Computed values

Formula; Space group; System; Method; Lattice thermal conductivity along the a axis within a single 100 nm grain [W/m-K]; Grain-interior phonon thermal conductivity parallel to b at 100 nm grain size [W/m-K]; κL along c in a single 100 nm grain [W/m-K]
RbBa4Sb3O; #140; absolute temperature 300 K; r2SCAN+rVV10; 0.81; 0.81; 0.97
La2MgSnO6; P21/c; at 600 K; r2SCAN; 2.0; 1.8; 2.0
Co(VO)2(PO4)2; #14; absolute temperature 300 K; r2SCAN+U; 3.5; 3.5; 2.9
Pr2SiO4(CN2); #2; absolute temperature 300 K; r2SCAN; 2.2; 2.2; 1.8
NiSeO3 (nickel selenite); #62; absolute temperature 300 K; r2SCAN+U; 4.7; 5.3; 5.4
Rb2S (rubidium sulfide); #62; absolute temperature 300 K; r2SCAN+rVV10; 0.54; 0.63; 0.66
CoMnO3; #148; absolute temperature 300 K; r2SCAN+U; 11; 11; 8.3
MgHgSn2As4; #82; absolute temperature 600 K; r2SCAN+rVV10; 0.77; 0.77; 0.60